Computed values

PbSn3Ge2Si2 (Fmm2, No. 42) / LDA / enthalpy of formation: 0.17 eV per atom
cubic zirconium(IV) carbide / LDA (remark: doubtful: it includes the strain energy of another functional's geometry) / enthalpy of formation: -0.93 eV per atom; vs observed: formation enthalpy = -202.1 kJ/mol, or -1.047 eV/atom (cubic, NaCl-type)
WAg4O4 (I4/mmm, No. 139) / LDA / enthalpy of formation: -0.81 eV per atom
GaAuGeTe3Se (P1, No. 1) / MACE-MPA-0 (machine-learned potential) / enthalpy of formation: -0.22 eV per atom
Ce2BiO2 (I4/mmm) / PBEsol / enthalpy of formation: -2.62 eV per atom
Cs2FI (R-3m, No. 166) / PBE / enthalpy of formation: -2.08 eV per atom
Ru3Sb (Pm-3m, No. 221) / MACE-MPA-0 (machine-learned potential) / enthalpy of formation: 0.23 eV per atom
Ge3N4 (trigermanium tetranitride) (I-43d, No. 220) / PBEsol (remark: doubtful) / enthalpy of formation: -0.11 eV per atom; vs observed: Ge3N4 (phase not stated): formation enthalpy = -67 kJ/mol, or -0.099 eV/atom (298 K)
Cd2RbCsBr6 (Fm-3m, No. 225) / r²SCAN / enthalpy of formation: -1.56 eV per atom
Ga2S3 (Imm2) / r²SCAN (remark: doubtful: it includes the strain energy of another functional's geometry) / enthalpy of formation: -0.80 eV per atom; vs observed: Ga2S3 (Cc): formation enthalpy = -122.8 kcal/mol (298 K)
InAlCuNi (I4/mmm, No. 139) / PBE / enthalpy of formation: -0.14 eV per atom
Mg2SiO4 (dimagnesium silicate) (Pbam, No. 55) / PBEsol / enthalpy of formation: -2.81 eV per atom; vs observed: Mg2SiO4 (Pnma): formation enthalpy = -520.02 kcal/mol (298.15 K)
SiO2 (silicon(IV) oxide) (Pna2_1, No. 33) / PBEsol (remark: doubtful: it includes the strain energy of another functional's geometry) / enthalpy of formation: -2.88 eV per atom; vs observed: SiO2 (phase not stated): formation enthalpy = -910.9 kJ/mol (298.15 K, solid)
Zn2SnGeO6 (C2/m) / SCAN (remark: doubtful: it includes the strain energy of another functional's geometry) / enthalpy of formation: -1.75 eV per atom
Ti2Nb3HfC6 (C2/m, No. 12) / PBEsol / enthalpy of formation: -0.81 eV per atom
TiWAl6 (C2/m) / PBE / enthalpy of formation: -0.29 eV per atom
SnSi2CGe2 (Imm2) / LDA / enthalpy of formation: 0.39 eV per atom
PtSeS (P21/c) / PBEsol / enthalpy of formation: -0.29 eV per atom
SnPbSTe (Pmmn, No. 59) / PBE / enthalpy of formation: -0.38 eV per atom
IrNbTa2 (Fm-3m, No. 225) / PET-OMAD-S (machine-learned potential) / enthalpy of formation: -0.36 eV per atom
SnGe2S4O2 (P1) / PBEsol / enthalpy of formation: -0.67 eV per atom
TiS2 (titanium disulphide) (P-3m1, No. 164), two-dimensional structure, 1 layer / PET-OMat-S (machine-learned potential) (remark: doubtful: it includes the strain energy of another functional's geometry) / enthalpy of formation: -1.29 eV per atom
LuSiGeNbO8 (I-4m2) / PBE / enthalpy of formation: -2.57 eV per atom
InTl (R-3m, No. 166) / PBE / enthalpy of formation: 0.02 eV per atom
Si7Ge (R3, No. 146) / PBE / enthalpy of formation: 0.17 eV per atom
BaS2 (barium disulfide) (Cmmm, No. 65) / PBE / enthalpy of formation: -1.40 eV per atom
LaAgSb2 (P4/nmm) / PET-OMAD-S (machine-learned potential) / enthalpy of formation: -0.74 eV per atom
SnO2 (tin(IV) oxide) (R32, No. 155) / MACE-MPA-0 (machine-learned potential) / enthalpy of formation: -1.45 eV per atom; vs observed: SnO2 (tetragonal, P42/mnm): formation enthalpy = -577.63 kJ/mol (298 K)
MgCdI4 (C2/m) / PET-OMat-S+D3(BJ) (machine-learned potential) / enthalpy of formation: -1.12 eV per atom
hexagonal Pd2Ge (P-62m) / SCAN (remark: doubtful: it includes the strain energy of another functional's geometry) / enthalpy of formation: -0.59 eV per atom
monoclinic cobalt diantimonide / PBEsol / enthalpy of formation: -0.23 eV per atom; vs observed: formation enthalpy = -13 kcal/mol (single crystal, 298 K)
LaLi5Si4 (P4/m, No. 83) / PBE (remark: doubtful: it includes the strain energy of another functional's geometry) / enthalpy of formation: -0.13 eV per atom